First-principles data

| compound | symmetry | system | method | result |
|---|---|---|---|---|
| tetragonal BeCu2GeTe4 | I-42m, no. 121 | - | GGA-PBEsol | lowest ω_opt(Γ) (< 0 if imaginary) 58.57 1/cm |
| monoclinic Mg6Ga3Si2Ge | C2, no. 5 | - | LDA | V/N 19 Å³/atom |
| monoclinic Ga3TeSe2 | Cm, no. 8 | - | HSE06+D3(BJ) | calculated minimum direct energy gap 1.456 eV; hole effective mass (harmonic mean over directions) 0.269 m_e; modulus of rigidity (Hill average) 21.66 GPa; VRH-averaged elastic modulus E 53.77 GPa; Poisson's ratio from the Hill-averaged bulk and shear moduli 0.241 |
| cubic Tl2NaIrF6 | Fm-3m, no. 225 | - | MN15-L | effective mass of electrons 0.48 m_e |
| orthorhombic ordered In0.2Al0.8N | Imm2, no. 44 | ε_biax = -2% in the (001) plane | r²SCAN | maximum distance from Al to its first-shell neighbors 1.910 Å; lattice strain perpendicular to the (001) planes 2.142 % |
| Zn4SeTe3 | P4/mmm | - | SevenNet-0 (machine-learned potential) | formation energy -0.3 eV atom⁻¹ |
| LuBS3 | C2/m | on the lattice of LaBS3 | r²SCAN | average nearest-neighbour interatomic distance 2.077 Å; mean Lu-site bond distance (CN = 8) 2.985 Å |
| monoclinic ordered In0.5Al0.5Te | Cc, no. 9 | - | LDA | V/N 29 Å³/atom |